Q: What does PBEsol+DMFT give for Mo at the W position in hexagonal VW2CN2 (space group P-6m2) (substituted fraction x = 1/8)?
A: The largest lasting moment of a d shell in the paramagnet is 0.145 μB and the largest instantaneous moment of a d shell is 1.707 μB.

Q: What does PBEsol+DMFT give for MnVP2O8F2 (space group P-1)?
A: The largest lasting moment of a d shell in the paramagnet is 3.915 μB and the largest instantaneous moment of a d shell is 4.000 μB.

Task: estimate the PBEsol+DMFT result for a (100) slab of tetragonal SrLaNiO4 (space group I4mm) (film thickness 3.8 Å).
Answer: largest lasting moment of a d shell in the paramagnet 0.943 μB, largest instantaneous moment of a d shell 1.389 μB and mass enhancement of the quasiparticles 3.125

Task: estimate the PBEsol+DMFT result for tetragonal Sr3HfNb2O9 (space group P4/mmm).
Answer: largest lasting moment of a d shell in the paramagnet 0.139 μB and largest instantaneous moment of a d shell 1.492 μB

Q: What does PBEsol+DMFT give for the (11-20) surface of FeCoNi3 (space group R3m) (4.9 Å film)?
A: The largest lasting moment of a d shell in the paramagnet is 2.727 μB and the largest instantaneous moment of a d shell is 2.883 μB.

Task: estimate the PBEsol+DMFT result for C54 RuAl2.
Answer: largest lasting moment of a d shell in the paramagnet 0.024 μB and largest instantaneous moment of a d shell 1.404 μB

Q: What does PBEsol+DMFT give for LaCoAs2 (space group C2/m)?
A: The largest lasting moment of a d shell in the paramagnet is 0.474 μB and the largest instantaneous moment of a d shell is 1.465 μB.

Task: estimate the PBEsol+DMFT result for a neutral vanadium vacancy defect in trigonal TaVN (space group P3m1) (27-site supercell).
Answer: largest lasting moment of a d shell in the paramagnet 0.221 μB and largest instantaneous moment of a d shell 1.823 μB

Task: estimate the PBEsol+DMFT result for CoPt2Al4 (space group R-3m).
Answer: largest lasting moment of a d shell in the paramagnet 0.090 μB, largest instantaneous moment of a d shell 1.356 μB and mass enhancement of the quasiparticles 1.133

Q: What does PBEsol+DMFT give for hexagonal Nb3Zr3GeSi2 (space group P-62m)?
A: The largest lasting moment of a d shell in the paramagnet is 0.108 μB, the largest instantaneous moment of a d shell is 1.724 μB and the mass enhancement of the quasiparticles is 1.067.

Task: estimate the PBEsol+DMFT result for orthorhombic TiSi (space group Cmmm).
Answer: largest lasting moment of a d shell in the paramagnet 0.118 μB, largest instantaneous moment of a d shell 1.617 μB and mass enhancement of the quasiparticles 1.133

Task: estimate the PBEsol+DMFT result for orthorhombic CrPtNi6 (space group Fmmm).
Answer: largest lasting moment of a d shell in the paramagnet 3.339 μB and largest instantaneous moment of a d shell 3.650 μB